Computed values

ordered Cd0.4Zn0.6Se (space group R3m), neutral Se vacancy (site 2 of 5), 40-site supercell | hybrid DFT (HSE06) | mean outward shift of the defect site's first shell of neighbours -0.211 Å | largest shift of a host atom 1.128 Å